Computed values

Q: What does hybrid DFT (HSE06) give for the (11-20) surface of Pt2NiCuAl6 in P3m1 (6.2 Å film)?
A: The work function is 4.73 eV.

Q: What does vdW-DF3-opt1 give for the (11-20) surface plane of trigonal CaLaPd2As2 in P-3m1 (8.6 Å film)?
A: The work function is 4.29 eV.